Calculated properties

amorphous ternary oxide containing indium and gallium in a mole ratio of 1 to 5, O atom (bonded to 3 Ga; 3.76 Å from the defect) at an O vacancy (charge +2; the missing O was bonded to 3 Ga; nearest metals Ga at 1.8 Å, Ga at 2.3 Å, Ga at 2.4 Å, Ga at 2.5 Å and In at 3.5 Å) by HSE06 on r²SCAN geometries (remark: such values missed their lab check; a learned potential made the glass) -> C_Q(¹⁷O) 5.47 MHz
amorphous In-Ga oxide (In:Ga = 1:2), O atom (bonded to 1 In and 2 Ga; 3.53 Å from the defect) at an O vacancy holding one H (charge +1; as H on metal; the missing O was bonded to 1 In and 2 Ga; nearest metals Ga at 1.9 Å, In at 2.2 Å, Ga at 2.3 Å, Ga at 3.1 Å and Ga at 3.7 Å) by DFT-r2SCAN (remark: such values missed their lab check; a learned potential made the glass) -> C_Q(¹⁷O) 5.69 MHz, EFG asymmetry parameter η 0.15
a-In–Ga–Zn–O with cation ratio In:Ga:Zn = 1:4:1, O atom (bonded to 2 In and 2 Ga at 1.94 to 2.31 Å), quenched sample no. 7, free of defects by HSE06 on r²SCAN geometries (remark: such values missed their lab check; a learned potential made the glass) -> C_Q(¹⁷O) 1.44 MHz
amorphous ternary oxide containing gallium and zinc in a mole ratio of 1 to 1, O atom (bonded to 2 Ga and 1 Zn; 3.98 Å from the defect) at an O vacancy holding one H (charge +1; as H on metal; the missing O was bonded to 2 Ga and 1 Zn; nearest metals Ga at 1.8 Å, Zn at 2.0 Å, Ga at 3.1 Å, Ga at 3.5 Å and Zn at 3.6 Å) by LAK on r²SCAN geometries (remark: such values missed their lab check; a learned potential made the glass) -> C_Q(¹⁷O) 4.55 MHz
amorphous In-Ga-Zn oxide (In:Ga:Zn = 2:3:1), O atom (bonded to 2 In, 1 Ga and 1 Zn; 2.64 Å from the defect) at interstitial H (charge -1; as H on metal; nearest metals Ga at 1.6 Å, Ga at 2.3 Å, Ga at 2.5 Å, Ga at 2.7 Å and Ga at 3.0 Å) by LAK on r²SCAN geometries (remark: such values missed their lab check; a learned potential made the glass; usually not the lowest form at this charge) -> C_Q(¹⁷O) 3.26 MHz
amorphous ternary oxide containing gallium and zinc in a mole ratio of 2 to 1, O atom (bonded to 2 Ga and 1 Zn at 1.82 to 2.03 Å), quenched sample no. 7, free of defects by HSE06 on r²SCAN geometries (remark: such values missed their lab check; a learned potential made the glass) -> C_Q(¹⁷O) 5.60 MHz
amorphous ternary oxide containing indium and gallium in a mole ratio of 2 to 1, O atom (bonded to 2 In and 1 Ga; 2.91 Å from the defect) at an O vacancy (charge 0; the missing O was bonded to 1 In and 2 Ga; nearest metals In at 1.8 Å, Ga at 1.8 Å, Ga at 2.7 Å, Ga at 3.0 Å and In at 3.6 Å) by HSE06 on r²SCAN geometries (remark: such values missed their lab check; a learned potential made the glass; the structure isn't a minimum in HSE06; it may ionize in a larger cell) -> C_Q(¹⁷O) -4.81 MHz
amorphous ternary oxide containing gallium and zinc in a mole ratio of 1 to 2, O atom (bonded to 1 Ga and 2 Zn; 3.19 Å from the defect) at an O vacancy holding two H (charge +2; as one H on metal and a hydroxyl; the missing O was bonded to 1 Ga and 3 Zn; nearest metals Ga at 1.7 Å, Zn at 2.3 Å, Zn at 2.8 Å, Zn at 3.0 Å and Zn at 3.4 Å) by LAK on r²SCAN geometries (remark: such values missed their lab check; a learned potential made the glass) -> C_Q(¹⁷O) 4.25 MHz
amorphous Ga-Zn oxide (Ga:Zn = 5:1), O atom (bonded to 2 Ga and 1 Zn; to 2 Ga and 2 Zn without the defect; 2.49 Å from the defect) at an O vacancy holding one H (charge +1; as H on metal; the missing O was bonded to 3 Ga; nearest metals Ga at 1.6 Å, Ga at 2.0 Å, Ga at 3.0 Å, Ga at 3.1 Å and Zn at 3.3 Å) by DFT-r2SCAN (remark: such values missed their lab check; a learned potential made the glass; includes a lasting rearrangement of the glass) -> C_Q(¹⁷O) 4.94 MHz, EFG asymmetry parameter η 0.43
amorphous ternary oxide containing indium and zinc in a mole ratio of 1 to 2, O atom (bonded to 3 Zn; 2.51 Å from the defect) at an O vacancy (charge +2; the missing O was bonded to 3 Zn; nearest metals Zn at 2.1 Å, Zn at 2.2 Å, Zn at 2.8 Å, Zn at 2.8 Å and Zn at 3.2 Å) by LAK on r²SCAN geometries (remark: such values missed their lab check; a learned potential made the glass) -> C_Q(¹⁷O) 3.78 MHz
amorphous ternary oxide containing indium and zinc in a mole ratio of 1 to 5, O atom (bonded to 2 In and 2 Zn at 1.98 to 2.21 Å), quenched sample no. 5, free of defects by HSE06 on r²SCAN geometries (remark: such values missed their lab check; a learned potential made the glass) -> C_Q(¹⁷O) 1.97 MHz
amorphous In-Zn oxide (In:Zn = 1:1), O atom (bonded to 2 In and 2 Zn; to 4 Zn without the defect; 1.55 Å from the defect) at an O vacancy with one H 4.2 Å away (charge +1; as H on metal; the missing O was bonded to 3 In and 1 Zn; the metals nearest to the vacant site are In at 2.0 Å, In at 2.3 Å, In at 2.5 Å, Zn at 2.6 Å and Zn at 2.6 Å) by HSE06 on r²SCAN geometries (remark: such values missed their lab check; a learned potential made the glass) -> C_Q(¹⁷O) -2.02 MHz
amorphous ternary oxide containing indium and zinc in a mole ratio of 5 to 1, O atom (bonded to 3 In and 1 Zn; 3.20 Å from the defect) at an O vacancy (charge 0; the missing O was bonded to 3 In; nearest metals In at 1.8 Å, In at 1.9 Å, In at 2.4 Å, Zn at 3.0 Å and In at 3.8 Å) by HSE06 on r²SCAN geometries (remark: such values missed their lab check; a learned potential made the glass; the sign means little, as η is near 1) -> C_Q(¹⁷O) -1.15 MHz
amorphous In-Ga-Zn oxide (In:Ga:Zn = 1:3:6), O atom (bonded to 1 Ga and 3 Zn; 2.96 Å from the defect) at an O vacancy with one H 3.6 Å away (charge -1; as H on metal; the missing O was bonded to 4 Zn; the metals nearest to the vacant site are Zn at 1.6 Å, In at 1.6 Å, Zn at 1.9 Å, Zn at 3.3 Å and Zn at 3.5 Å) by HSE06 on r²SCAN geometries (remark: such values missed their lab check; a learned potential made the glass; metals trap two of the electrons, and in HSE06 such forms are almost never as stable as charge +1; the sign means little, as η is near 1) -> C_Q(¹⁷O) 2.11 MHz
a-In–Ga–Zn–O with cation ratio In:Ga:Zn = 2:1:3, O atom (of a hydroxyl; neighbours Ga at 1.95 Å (which has 5 O), In at 2.15 Å (6 O); H at 1.011 Å; 1.01 Å from the defect) at interstitial H (charge -1; as a hydroxyl; nearest metals Ga at 2.3 Å, In at 2.7 Å, Zn at 2.7 Å, In at 2.9 Å and In at 3.0 Å) by DFT-r2SCAN (remark: such values missed their lab check; a learned potential made the glass; the structure isn't a minimum in HSE06; it may ionize in a larger cell; metals trap two of the electrons, and in HSE06 such forms are almost never as stable as charge +1) -> C_Q(¹⁷O) 4.51 MHz, EFG asymmetry parameter η 0.72
a-InGaZnO4 cooled at a rate of 3 × 10¹² K/s, O atom (bonded to 2 In, 1 Ga and 1 Zn at 1.92 to 2.52 Å), quenched sample no. 6, free of defects by DFT-r2SCAN (remark: such values missed their lab check; a learned potential made the glass) -> C_Q(¹⁷O) -2.39 MHz, EFG asymmetry parameter η 0.23
amorphous In-Zn oxide (In:Zn = 2:1), O atom (bonded to 2 In and 2 Zn; 2.60 Å from the defect) at interstitial H (charge -1; as a hydroxyl; nearest metals Zn at 2.4 Å, Zn at 2.7 Å, Zn at 2.7 Å, In at 2.8 Å and In at 2.9 Å) by LAK on r²SCAN geometries (remark: such values missed their lab check; a learned potential made the glass; it may ionize in a larger cell; metals trap two of the electrons, and in HSE06 such forms are almost never as stable as charge +1; includes a lasting rearrangement of the glass) -> C_Q(¹⁷O) -2.45 MHz
amorphous ternary oxide containing indium and gallium in a mole ratio of 3 to 1, O atom (bonded to 3 In and 1 Ga; 2.96 Å from the defect) at an O vacancy holding one H (charge +1; as H on metal; the missing O was bonded to 4 In; nearest metals In at 2.0 Å, In at 2.2 Å, In at 2.4 Å, In at 2.6 Å and In at 3.3 Å) by LAK on r²SCAN geometries (remark: such values missed their lab check; a learned potential made the glass) -> C_Q(¹⁷O) -1.41 MHz
a-In–Ga–Zn–O with cation ratio In:Ga:Zn = 3:2:1, O atom (bonded to 2 In, 1 Ga and 1 Zn; to 2 In and 1 Ga without the defect; 3.47 Å from the defect) at an O vacancy holding two H (charge +2; as one H on metal and a hydroxyl; the missing O was bonded to 2 In, 1 Ga and 1 Zn; nearest metals Zn at 1.8 Å, Ga at 1.9 Å, In at 2.8 Å, In at 2.8 Å and In at 3.2 Å) by HSE06 on r²SCAN geometries (remark: such values missed their lab check; a learned potential made the glass) -> C_Q(¹⁷O) 3.21 MHz
a-In–Ga–Zn–O with cation ratio In:Ga:Zn = 10:1:1, O atom (bonded to 2 In and 1 Zn; 3.16 Å from the defect) at interstitial H (charge -1; as H on metal; nearest metals In at 1.7 Å, Zn at 2.2 Å, Ga at 3.0 Å, In at 3.1 Å and In at 3.5 Å) by LAK on r²SCAN geometries (remark: such values missed their lab check; a learned potential made the glass; usually not the lowest form at this charge; includes a lasting rearrangement of the glass) -> C_Q(¹⁷O) 4.21 MHz